Computed values

Co4Be2GeSi (P4/mmm, #123)
functional: r²SCAN
shear modulus: 119 GPa
Young's modulus: 303 GPa

Ca2Hf2ON3 (R-3m, #166)
functional: r²SCAN
contrast of the reflectance between polarisations at 633 nm: 0 points
mean ε2 of the transitions between bands from 800 to 2500 nm: 4.2
mean absorption of a small sphere in water from 700 to 1350 nm: 33.1 μm² per μm³
mean absorption of a small sphere in water from 400 to 700 nm: 6.2 μm² per μm³

La2Ga2As (R-3m, #166), spin-orbit: if heavy
functional: r²SCAN
phonon-limited resistivity at 300 K along the best direction in r2SCAN, with any correction for spin-orbit coupling: 54.95 μΩ cm
ratio of the highest to the lowest resistivity by direction in r2SCAN, with any correction for spin-orbit coupling: 1.66
phonon-limited resistivity at 77 K by Ziman's formula in r2SCAN, with any correction for spin-orbit coupling: 11.88 μΩ cm
rise of the phonon-limited resistivity with temperature at 300 K in r2SCAN, with any correction for spin-orbit coupling: 0.350 % per K
Drude lifetime of the electrons at 300 K: 10.7 fs
plasma energy in r2SCAN: 2.68 eV

Ag5CdSi (P4/mmm, #123)
functional: r²SCAN
theoretical band gap: 0.00 eV

Ti2Ni2InSb (I-42d)
functional: r2SCAN+rVV10
theoretical band gap: 0.54 eV

KTaSe2 (0001) surface (P63/mmc, #194)
functional: r2SCAN+rVV10
work function: 2.23 eV

B-V2O5 (C2/c), temperature: 900, bands: hse06, carriers: electrons, doping: 19
functional: r2SCAN's bands fitted to HSE06's (with spin-orbit coupling)
band gap of the bands used, in HSE06 with spin-orbit coupling: 2.63 eV

PrSiS3 (P21/c, #14)
functional: HSE06
remark: 4f levels left out
theoretical least direct gap: 3.24 eV

ScTa2S6 (P-31m, #162)
functional: r2SCAN+rVV10
volume: 20.5 Å³ per atom

ScHf2ZrC3N (R3m, #160)
functional: r²SCAN
shear modulus: 174 GPa
Young's modulus: 415 GPa

Mg4RhPt6As6 (Im-3m, #229), spin-orbit: if heavy
functional: Eliashberg theory (on r2SCAN's linear response, with PBEsol's spin-orbit correction)
coherence length without defects in r2SCAN, with any correction for spin-orbit coupling: 76 nm
spread of the superconducting gap over the Fermi surface in r2SCAN, with any correction for spin-orbit coupling: 23 %
product of λ and the phonons' mean square energy in r2SCAN, with any correction for spin-orbit coupling: 109 meV²

BaPbTi2O6 (R3m)
functional: HSE06
theoretical least direct gap: 3.97 eV
theoretical band gap with spin-orbit coupling: 3.69 eV